Simulation summary

compound	symmetry	system	theory	work function Φ [eV]	measured
trigonal diniobium carbide(10-10)	No. 164	film thickness 16.3 Å	DFT-PBE	3.27	-
rhombohedral ordered Zr<sub>0.5</sub>Ti<sub>0.5</sub>N(11-20)	No. 166	film thickness 4.7 Å	DFT-r2SCAN	2.91	-
rock-salt hafnium nitride(110)	No. 225	film thickness 9.6 Å	PW91	3.68	HfN (Fm-3m): work function = 3.7 eV
trigonal ReSSe	No. 164	two-dimensional crystal, 2-layer stack	DFT (LDA)	4.49	-
tetragonal Nb<sub>5</sub>CN<sub>4</sub>(110)	No. 87	film thickness 19.7 Å	DFT-r2SCAN	3.08	-
tetragonal ditantalum silicide(101)	No. 140	film thickness 9.7 Å	PW91	4.15	-
La<sub>3</sub>Sc	-	slab model of the (0001) surface, slab thickness of about 8 Å	DFT-PBE	2.45	-
TaSnS4	-	sheet	DFT-PBEsol	5.52	-
tetragonal WSi2	I4/mmm	(110) surface, 9.1 Å film	DFT-PBE	4.32	WSi2 (I4/mmm): work function = 4.62 eV
tungsten disulfide	-	As-for-S substitution in a sheet, substitution level 1/24	DFT-PBE	5.53	-
tin monoxide	-	Sb-for-Sn substitution in a sheet, 25% Sb-doped	PBE+D3+SOC	2.77	-
rock-salt TiN	Fm-3m	(001) surface, 4.2 Å film	DFT-PBE	2.64	TiN (Fm-3m): work function = 4.7 eV
hcp aluminum(10-10)	-	film thickness 12.3 Å	DFT-r2SCAN	4.07	Al (phase not stated): work function = 4.25 eV (vacuum work function)
hexagonal NiFe(11-20)	No. 187	film thickness 8.6 Å	DFT-PBE	3.78	-
CsCl-type ruthenium monosilicide(110)	-	film thickness 4.2 Å	DFT-PBE	4.74	-
tetragonal CoNi<sub>2</sub>Al<sub>3</sub>(110)	No. 123	film thickness 8.0 Å	DFT-PBEsol	4.85	-